compound  space group  functional  magnitude of the Ru quadrupole coupling constant [MHz]  highest zero-field quadrupole resonance frequency of the Ru nuclei [MHz]  zz component of the B electric-field-gradient tensor in its principal axis system [×10²¹ V/m²]  η<sub>Q</sub>(B)  magnitude of the B quadrupole coupling constant [MHz]  highest zero-field quadrupole resonance frequency of the B nuclei [MHz]
CaRu(BO<sub>3</sub>)<sub>2</sub>  R-3  r²SCAN  246  73.5  2.75  0.07  2.70  1.35